Calculated properties

DFT-PBEsol run on diffusion of the interstitial N along the Σ11 (113)[1-10] symmetric tilt grain boundary in L12 Al3Sc (remark: not checked against measurements) finished: point-defect segregation energy from bulk Al3Sc (negative if exothermic) = -0.56 eV